Computed values

| compound | symmetry | theory | result |
|---|---|---|---|
| Zn-Au-Al compound Zn₂AuAl | P4/mmm, #123 | MACE-MPA-0 (machine-learned potential) | softest optical mode frequency at q = 0 (negative if unstable) 47.59 1/cm |
| Mg₂GeSiN₄ | I4̄2m, #121 | PET-OMat-S (machine-learned potential) | softest optical mode frequency at q = 0 (negative if unstable) 241.2 1/cm |
| Hf-Rh-In compound HfRhIn₅ | P4/mmm, #123 | r²SCAN | softest optical mode frequency at q = 0 (negative if unstable) 70.97 1/cm; R at 589 nm 53.73 %; refractive index at 589 nm 3.366; extinction coefficient k at 589 nm 3.168; refractive index at 193 nm 0.980; extinction coefficient k at 193 nm 2.441 |
| CoNi8CuSn2 | P3m1 | MACE-MPA-0 (machine-learned potential) | softest optical mode frequency at q = 0 (negative if unstable) 49.09 1/cm |
| scandium oxide (Sc₃O) | P6₃22, #182 | MACE-MPA-0 (machine-learned potential) | softest optical mode frequency at q = 0 (negative if unstable) 142.6 1/cm |
| Al₂In₃P₄As | R3m, #160 | GFN1-xTB (tight binding) | softest optical mode frequency at q = 0 (negative if unstable) 21.76 1/cm |
| Pb2MgZn3S6 | Pm | PET-OMat-S (machine-learned potential) | softest optical mode frequency at q = 0 (negative if unstable) 31.03 1/cm |
| Ti-Co-Ni-Zn compound TiCoNiZn | F4̄3m, #216 | HSE06 | softest optical mode frequency at q = 0 (negative if unstable) 196.0 1/cm |
| BiKSTe | R3m, #160 | optPBE-vdW | softest optical mode frequency at q = 0 (negative if unstable) 59.49 1/cm |
| Sr-Li-Pd compound SrLi₂Pd | Cmcm, #63 | PBEsol | softest optical mode frequency at q = 0 (negative if unstable) 46.41 1/cm |
| CsIF₂ | R3̄m, #166 | PET-MAD-S 1.6 (machine-learned potential) | softest optical mode frequency at q = 0 (negative if unstable) 58.56 1/cm |
| WPd3 | Pm-3n | EAM (force field) | softest optical mode frequency at q = 0 (negative if unstable) 69.67 1/cm |